DFT results

Formula & Theory & Remark & Result \\
\hline
P-43n Ag3PO4(110) on Ia-3d Y3Al5O12(110) & r2SCAN+rVV10 & - & shortest distance across 1.79 Å \\
Mo$_{2}$N(001)/SrHBr(001) & r2SCAN+rVV10 & this method failed a lab check: work of separation & work of separation 0.59 J/m² \\
NbPd$_{3}$(112)/orthorhombic BiVO$_{4}$(010) & r2SCAN+rVV10 & this method failed a lab check: work of separation & work of separation 1.70 J/m² \\
B$_{0.7}$La$_{0.3}$O$_{1.09}$N$_{0.27}$ on top of GaN & r2SCAN & a learned potential made the glass & insulator density 3.674 g/cm³; insulator's optical permittivity 3.085 \\
Cd(0001) on CaO(110) (rock salt structure) & r2SCAN+rVV10 & - & spacing 2.65 Å \\
ZnSb(010)/SrMg$_{2}$Sb$_{2}$(0001) & r2SCAN+rVV10 & - & work of separation 0.63 J/m²; shortest distance across 2.62 Å; interface dipole 0.88 eV \\
Nb$_{3}$Te$_{4}$(10-10)/TiAlN$_{2}$(001) [rock salt (100)] & r2SCAN+rVV10 & - & work of separation 1.60 J/m²; shortest distance across 2.28 Å; contact potential 1.88 eV \\
SrRuO$_{3}$(010)/ZrTe(10-10) & r2SCAN+rVV10 & - & shortest distance across 2.67 Å; contact potential 0.12 eV \\
YRh2 on AlN(000-1) & r2SCAN with HSE06 band edges & this method failed its lab check & electron barrier 1.79 eV; hole barrier 3.81 eV \\
FeRh(110)/GaSb(110) & r2SCAN+rVV10 & - & shortest distance across 2.47 Å; interface dipole 0.46 eV \\
Ni$_{3}$Se$_{2}$(01-12)/SrBiO$_{3}$(010) interface & r2SCAN+rVV10 with HSE06 band edges & this method failed a lab check: a barrier's change between two metals on one substrate & electron barrier 0.54 eV; hole barrier 0.55 eV \\
Al$_{2}$O$_{3}$ on top of In$_{2}$AsP & dielectric-dependent PBE0 & a learned potential made the glass; this method failed its lab check & computed insulator gap 7.250 eV \\
Na$_{3}$As(0001) with a LiI(100) overlayer & r2SCAN+rVV10 with HSE06 band edges & - & valence offset (film less substrate) -2.33 eV; conduction offset (film less substrate) 1.92 eV \\
GdSi/Si(100) Schottky contact, with segregated Er & r2SCAN with HSE06 band edges & this method failed its lab check; 4f levels left out & electron barrier 0.33 eV; hole barrier 0.79 eV \\
PtZr on amorphous Al2O3 & r2SCAN & a learned potential made the glass & work function of the parted electrode 3.364 eV; unrelaxed work of separation 2.875 J/m² \\
Ag$_{2}$GeS$_{3}$(100) with a PtS$_{2}$(0001) overlayer & r2SCAN+rVV10 with HSE06 band edges & - & valence offset (film less substrate) 0.11 eV; conduction offset (film less substrate) -0.31 eV \\